hexagonal TiRu6P4 in P-6m2, hexagonal by PBEsol → C33 388.5 GPa, C44 85.66 GPa, Poisson's ratio (Voigt–Reuss–Hill average) 0.347, longitudinal sound speed in the polycrystalline material 6.683 km/s, transverse acoustic velocity v_T in polycrystalline form 3.233 km/s, θ_D from the mean sound velocity 457.1 K
monoclinic In3AlN2Sb2 in Pm, monoclinic by optB88-vdW → DOS near E_F (about ±0.4 eV) 0.272 states/eV per atom
monoclinic ordered Sn0.5Ge0.25Si0.25 in C2, monoclinic by GFN1-xTB (tight binding) → bulk modulus B_0 68 GPa
monoclinic AlInSSe2 in Cc, monoclinic by WC (remark: doubtful: it includes the strain energy of another functional's geometry) → formation enthalpy -0.69 eV per atom
wurtzite BAs in P63mc, at 16 GPa by HSE06 → calculated band gap E_g 1.58 eV; vs experimental value: BAs (zincblende, F-43m) at ambient pressure: band gap 1.82 eV
cubic GaTaO4 in F-43m, cubic by r2SCAN → CBM effective mass 0.74 m_0
tetragonal PrOF in P4/nmm, tetragonal by r2SCAN → cell volume per atom 13.3 Å³/atom
tetragonal NiPtAl2 in I-4m2, tetragonal by rVV10 → cell volume per atom 13.8 Å³/atom
In3As2Sb in P63mc by PBEsol (remark: metallic, and in good metals electrons carry most of the heat; the lattice part leaves out scattering by electrons, so may be too high) → lowest zone-center optical phonon frequency (negative if imaginary) 23.11 cm^-1, isotropic average of the lattice thermal conductivity tensor at room temperature 8.686 W/mK, lattice thermal conductivity perpendicular to the c axis at room temperature 9.365 W/mK, lattice thermal conductivity parallel to c (300 K) 7.328 W/mK, average κ_L at room temperature (isotopically pure) 8.707 W/mK
monoclinic POFCl2 in P21/c, monoclinic, at a pressure of 4 GPa by evGW0@PBEsol → calculated band gap E_g 8.99 eV
monoclinic Pb4SnSe5 in C2/m, monoclinic by PET-MAD-S 1.6 (machine-learned potential) → bulk modulus B_0 48 GPa
CdHgS2 in P-4m2, at 4 GPa by PBEsol → cell volume per atom 23.6 Å³/atom
orthorhombic LaYPtPd in Amm2, orthorhombic by r2SCAN+SOC → formation enthalpy -1.08 eV per atom
BeZn4Se3Te2 in Imm2, -0.5% uniaxial strain along [010] by r2SCAN → lowest zone-center optical phonon frequency (negative if imaginary) 47.46 cm^-1, ⟨ε_∞⟩ 6.856, static refractive index n(0) averaged over directions 2.618
GaAl2P3 in Imm2, -2% uniaxial strain along [100] by B3LYP → calculated lowest direct band-gap energy E_dir 3.129 eV
orthorhombic Ti2VC3 in Immm, orthorhombic by HSE06 (remark: without LO-TO splitting) → highest-frequency Γ mode without LO–TO splitting 720 cm^-1